Simulation summary

ωB97X-D3(BJ) predicts that gaseous ZrCp(NMe2)2 (name: (cyclopentadienyl)bis(dimethylamido)zirconium) has an angle N-Zr-N of 117 °.

r²SCAN gives an O atom (bonded to 1 In, 1 Ga and 1 Zn; 3.32 Å from the defect) at interstitial H (charge +1; as a hydroxyl; nearest metals Ga at 2.2 Å, Zn at 2.3 Å, Zn at 2.4 Å, In at 3.1 Å and Ga at 3.1 Å) in amorphous InGaZnO4 of low density (4.75 g/cm³) (remark: not checked against measurements; a learned potential made the glass; includes a lasting rearrangement of the glass; without the cell's charged background, about 0.2 eV higher per unit of positive charge; with the core hole its sign may differ) an initial-state O 1s core-level binding energy shift relative to the O average in the defect-free film of 0.36 eV and an initial-state O 1s core-level binding energy shift relative to the same atom in the defect-free structure of -0.06 eV.

LDA on r2SCAN+rVV10 geometries predicts that the 180° domain wall on the (10-10) plane in wurtzite Ga0.583Y0.417N (IDB* boundary (zigzag), random-alloy model with 216 sites, one configuration only) (remark: not checked against measurements; the walls aren't all flat) has a domain wall formation energy (DWE) of 150 mJ/m² and an average barrier to domain-wall displacement by one step with the wall constrained to stay planar of 213 mJ/m².

rev-vdW-DF2 predicts that the surface step N2H4* + O* → NH2NH* + OH* on an Mo(110) slab carrying 10.7 preadsorbed O atoms per nm² (periodic surface cell of 1.12 square nanometres) (remark: the layer has a lower arrangement that the search missed; the layer rearranges into a higher form than its reference, and a lower one may exist) has a N–H distance in the transition state, breaking bond of 1.58 Å, a d_TS(H-O), forming bond of 1.09 Å, a ν‡ (magnitude of the imaginary frequency, fixed slab) of 375 cm⁻¹, a net QTAIM charge on the adsorbate in the transition state of -0.87 e and a ZPE difference between transition state and initial state of -0.13 eV.

dielectric-dependent range-separated hybrid r2SCAN predicts that Cl adsorbed on free-standing monolayer 1T-SnS2 (remark: one charge is never the lowest in HSE06 (negative U); such values missed their lab check) has a trap level E_t − E_v (+1/0) of 2.19 eV, a trap depth E_c − E_t (+1/0) of 1.39 eV, a vacuum-referenced (+1/0) charge transition level of -5.83 eV, a trap level E_t − E_v (0/-1) of 2.12 eV, a trap depth E_c − E_t (0/-1) of 1.47 eV and a vacuum-referenced (0/-1) charge transition level of -5.91 eV.

r2SCAN+rVV10 on rescaled rev-vdW-DF2 geometries predicts that Si-terminated C49-TiSi2(021) with one Ti atom 1.0 Å below the surface replaced by N (axes a < c < b, N relaxes off the site) (remark: the same calculation in rev-vdW-DF2 missed its lab check on pure metals; the real surface would probably be partly covered by its own adatoms; metastable, as a structure with a displaced host atom lies lower) has a substitution energy E_sub with NH3 gas minus 3/2 H2 as the N reservoir and solid Ti as the Ti reservoir of 2.70 eV and a segregation energy relative to the equivalent site 4.5 Å below the surface (negative if this site is favored) of -1.31 eV.

r²SCAN predicts that Si3Ge (P-4m2) doped with bismuth to 7.5×10²⁰ cm⁻³ (6.25% of the germanium sites) (ordered alloy phase, periodic dopants in the neutral charge state, undoped r2SCAN lattice vectors, spin-orbit effects omitted) (remark: not checked against measurements) has a computed band gap E_g of the undoped host of 0.553 eV.

optB88-vdW//rev-vdW-DF2 predicts that the reaction Al(CH3)3(g) + 1/3 [CuCl]3(g) → Cu(s) + Al(CH3)2Cl(g) + CH3(g) (remark: this method missed its lab check, putting depositions too far uphill) has a reaction energy without zero-point or thermal corrections of 0.34 eV, a Gibbs reaction energy at 200 °C, all gases at 1 bar each of -0.14 eV, a Gibbs reaction energy at 300 °C, all gases at 1 bar each of -0.23 eV and a Gibbs reaction energy at 400 °C, all gases at 1 bar each of -0.31 eV.

r2SCAN-D4//ωB97X-D3(BJ) predicts that the gas-phase dissociative ionization e⁻ + MoCp(OH) → MoCp + OH⁺ + 2 e⁻ (remark: not checked against measurements) has a thermodynamic threshold (T = 0 K) of 18.22 eV.

RPBE//r2SCAN+rVV10 gives the reaction O-Hf(C5H5)(NMe2)2* + NH3 → O-Hf(C5H5)(NH2)(NMe2)* + HNMe2 (co-reactant's ligand exchange; following O-H* + HfCp(NMe2)3 → O-Hf(C5H5)(NMe2)2* + HNMe2; the grafted Hf is bonded to one O of the surface) on α-cristobalite SiO2(101) with 4.9 single silanols per nm² (1.63 nm² cell) (remark: not checked against measurements; other bonds change too) a reaction energy from separated reactants to separated products of -0.33 eV, a pre-desorption reaction energy, from separated reactants to adsorbed products of 0.44 eV and a product desorption energy of -0.77 eV.

LAK on r2SCAN geometries predicts that an H atom (of a hydroxyl; nearest O at 0.979 and 2.01 Å; its O has Ga at 1.97 Å (which has 4 O), Zn at 1.98 Å (4 O)) at interstitial H (charge +1; as a hydroxyl; nearest metals Zn at 2.3 Å, Ga at 2.4 Å, Ga at 2.8 Å, Zn at 3.0 Å and Zn at 3.1 Å) in amorphous Ga-Zn-O with Ga:Zn = 1:2 (remark: such values missed their lab check, which had only other elements; a learned potential made the glass; includes a lasting rearrangement of the glass) has a ²H NMR quadrupolar coupling parameter C_Q of 0.256 MHz and an EFG tensor asymmetry of 0.10.

HSE06 on r2SCAN+rVV10 geometries predicts that wurtzite ZnO doped with 50% Mg on the cation sites (zero stress, single Zn24Mg24O48 SQS, lowest-energy unconstrained switching path found, 48 f.u. reversed) (remark: not checked against measurements; its saddle is one of uniform reversal) has a polarization switching barrier of 45.2 meV per formula unit.

r2SCAN+rVV10 predicts that polar orthorhombic (Pca21) Hf0.5Zr0.5O2 with Ce on 6.25% of the cation sites ((111) film at 0% biaxial strain, one quasi-random Hf15Zr15Ce2O64 cell) has an ECN of Ce of 6.7, a mean bond length around Ce of 2.264 Å, an ECN of Hf of 6.8, a mean bond length around Hf of 2.136 Å, an ECN of Zr of 6.7 and a mean bond length around Zr of 2.148 Å.

r²SCAN predicts that a Si dangling bond with three Si back-bonds in the near-interface region of Si(001) covered by HfO2 (0.6 Å deep in Si, interface 1, top HfO2/Si(001) interface) (remark: one site in one model; the same calculation in HSE06 failed its lab check) has a 0/-1 trap level above the silicon valence band edge of 0.62 eV.

r²SCAN predicts that interstitial N in Al2Lu (Fd-3m) has a relaxation volume V_rel calculated with a supercell of 192 lattice sites of 8.7 Å3, a nearest defect atom–Al distance of 1.88 Å and a Q_Bader(N), defect atom of -2.24 e.

r2SCAN+rVV10 gives Pca2₁ ZrO2 with La on 6.25% and Ta on 6.25% of the cation sites (zero stress, single Zr28La2Ta2O64 SQS cell, homogeneous polarization switching with polar and spacer layers interchanged) (remark: not checked against measurements) a polarization switching barrier of 28.9 meV per formula unit, a relative energy of the reversed state (initial state = 0, dopants not redistributed) of -3.6 meV per formula unit and a ½ΔP on switching, c-axis component of 51.9 μC cm⁻².

PBE0-D3(BJ) predicts that the gas-phase reaction Mg(acac)2(NH3) → Mg(acac)2 + NH3 (acac: acetylacetonato) has an interatomic distance from magnesium to the nitrogen atom of the leaving ligand in the reactant of 2.188 Å, a total Mayer-Wiberg bond order to the leaving ligand of 0.15, a relaxed stretching force constant of the bond being broken of 70 N/m, a Σq_Bader over the atoms of the leaving ligand, reactant state of 0.04 e and an electronic dissociation energy to unrelaxed fragments of 98 kJ mol⁻¹.

HSE06 on r2SCAN geometries predicts that 4H-SiC (space group P6₃mc) in which Sb replaces 2.78% of the C atoms (1.3×10²¹ cm⁻³) (periodically repeated neutral dopants, h site coordinated by 4 Si, r2SCAN lattice constants of the pristine host, site symmetry 3m, no SOC) (remark: not checked against measurements; another form is close in energy, and other methods may prefer it) has a Fermi level referenced to the CBM in the charged, jellium-compensated undoped cell with as many conduction electrons of 0.384 eV.

HSE06 predicts that interstitial Fe (Fe_i) in α-Al2O3 (No. 167) (charge +1, spin 3/2, about Ci symmetry, nucleus: Al with 6 O at 1.84 to 1.98 Å, 3.68 Å from the atom with the most spin, mean of 2 alike) (remark: the isotropic part lacks core polarization) has a principal ²⁷Al hyperfine coupling of smallest magnitude of 2.09 MHz, a principal ²⁷Al hyperfine coupling of second-largest magnitude of 2.23 MHz and a principal ²⁷Al hyperfine coupling of largest magnitude of 3.73 MHz.

r2SCAN+rVV10 predicts that the 180° domain wall on the (21-30) plane in wurtzite ZnO (kinked IDB*, kink spacing 2½ cells, migrating by kink motion, +1% biaxial strain perpendicular to the polar axis) (remark: not checked against measurements; small changes of the gap are unreliable) has a computed band gap (of a single domain, on the supercell's k-mesh) of 1.22 eV, a computed band gap (with the walls, on the supercell's k-mesh) of 1.22 eV, a valence band edge relative to the single-domain value of 0.03 eV and a conduction band offset relative to a single domain of 0.02 eV.

r2SCAN on HSE06 geometries predicts that N substituting for O (N_O) in anatase TiO2 (No. 141) (charge +2, spin 1/2, about Cs symmetry, nucleus: N with 1 O at 1.37 Å and 3 Ti at 1.97 to 2.69 Å, part of the defect and with the most spin) (remark: this charge is never the stable one; in a test radical the isotropic part was over 25% off the all-electron value) has an isotropic part of the nitrogen-14 hyperfine tensor of 49.8 MHz and a ¹⁴N anisotropic hyperfine constant b (A∥ = a + 2b) of 38.0 MHz.

r2SCAN+rVV10 predicts that a polar o-phase (Pca21) ZrO2 (011) film with 8 layers of metal ions and vacuum on both sides (polar axis ∥ c, double-sided HF adsorption at 1 per 38 Å² per face) (remark: not checked against measurements; it may have no barrier to the lower form; only metastable) has a mean bond length of F bound to 1 cation (at the polarization's positive face) of 1.93 Å, a mean Bader charge of F bound to 1 cation (at the polarization's positive face) of -0.71 e, a ⟨M–O⟩ bond length of 3-coordinated O at the positive polar (P⁺) termination of 2.12 Å, an average Bader charge of 3-fold coordinated O on the positive polar surface of -1.31 e, an average M–OH distance for OH bridging 2 metal centers on the P+ side of 2.23 Å and an average QTAIM charge of OH with 2 cation neighbors at the surface with positive polarization charge of -0.72 e.

GGA-PBEsol predicts that Si (No. 227) (relaxed [100] tensile loading at a fixed hydrostatic pressure of 4 GPa, with the pressurized crystal as the stress and strain reference) has a true tensile stress σ at ε = 1% of 1.25 GPa, a true tensile stress σ at ε = 2.5% of 3.21 GPa, a true tensile stress σ at ε = 5% of 6.62 GPa, a true tensile stress σ at ε = 7.5% of 10.2 GPa, a true tensile stress σ at ε = 10% of 13.7 GPa and a true tensile stress σ at ε = 12.5% of 17.2 GPa.

scalar-relativistic CCSD(T) predicts that an isolated pair of neutral Cu and Y atoms (lowest electronic state found, relative to the separate atoms) (remark: not checked against measurements; less sure, as one determinant describes the pair poorly) has a pair interaction energy at an interatomic distance of 0.9 Å of 184.9 eV, a pair interaction energy at an interatomic distance of 1 Å of 113.8 eV, a pair interaction energy at an interatomic distance of 1.1 Å of 71.45 eV, a pair interaction energy at an interatomic distance of 1.2 Å of 45.10 eV, a pair interaction energy at an interatomic distance of 1.3 Å of 28.44 eV and a pair interaction energy at an interatomic distance of 1.4 Å of 17.92 eV.

r2SCAN+rVV10 gives Cs adatom on a free-standing 1H-MoS2 monolayer containing a single top-layer S vacancy (adatom arriving from the upper side, at its relaxed position, 80-atom periodic layer) a HOMO energy relative to the vacuum level on the atom's side of -4.43 eV and a lowest unoccupied eigenvalue aligned to the electrostatic vacuum potential on the atom's side of -3.85 eV.

ωB97X-D3(BJ) predicts that the protolytic elimination of HF from WOF4 + HI to form WOF3I in the gas phase has a reaction entropy ΔS_r (298 K, 1 bar) of 8.9 J/(mol K) and a zero-point vibrational energy contribution to the heat of reaction of 5.6 kJ mol⁻¹.

HSE06-D3(BJ)//r2SCAN+rVV10 predicts that MoCl5 adsorbed on AlN(0001) with a mixed 3:1 NH2:NH3 termination, one group on every top Al atom (1.00 nm² periodic slab model) (remark: not checked against measurements; includes a surface proton's move; the polar slab has an unscreened field) has a molecular E_ads, negative for exothermic adsorption of -1.76 eV.

ωB97M-V//ωB97X-D3(BJ) gives the gas-phase ion-pair formation e⁻ + acac → CH3CCHC(O)CH3⁺ + O⁻ + e⁻ (parent molecule: the neutral radical of the acetylacetonato ligand) (remark: not checked against measurements) a thermodynamic threshold (T = 0 K) of 11.43 eV.

rev-vdW-DF2 gives the reaction SiCH3* + H* → CH4* + Si* on Ir(111) a C–Si distance in the transition state, breaking bond of 2.20 Å, a d_TS(C-H), forming bond of 1.35 Å, a ν‡ (magnitude of the imaginary frequency, fixed slab) of 1203 cm⁻¹, a net QTAIM charge on the adsorbate in the transition state of 1.18 e and a ZPE difference between transition state and initial state of -0.06 eV.

B2GP-PLYP-D3(BJ)//ωB97X-D3(BJ) gives the gas-phase dissociation GeH2(NHMe2) → GeH2 + HNMe2 (remark: not checked against measurements) a ΔE_diss(0 K) of 1.25 eV.

ωB97M-V//PBE0-D3(BJ) gives the gas-phase reaction SbEt3 + NH3 → SbEt2(NH2) + C2H6 (remark: not checked against measurements; the barrier from the reactants' complex may be much higher) a single-step enthalpy barrier at 298 K from separated reactants of 201.4 kJ mol⁻¹, a one-step Gibbs free energy barrier at 298 K and 1 bar relative to the separated reactants of 245 kJ mol⁻¹, a one-step Gibbs free energy barrier at 500 K and 1 bar relative to the separated reactants of 274 kJ mol⁻¹ and a one-step Gibbs free energy barrier at 700 K and 1 bar relative to the separated reactants of 303 kJ mol⁻¹.

r2SCAN+rVV10 on rev-vdW-DF2 geometries gives an ordered monolayer of the phosphonic acid C6H7O3P (R-PO(OH)2 → RPO3H* + ½ H2, R = phenyl) on bare Au(111) surface (3.43 molecules/nm², 1 per cell) (remark: not checked against measurements; without the herringbone reconstruction) a reaction energy per molecule relative to the uncoated surface and gas-phase molecules (negative = favorable) of -0.79 eV and a bare-substrate work function of 5.26 eV.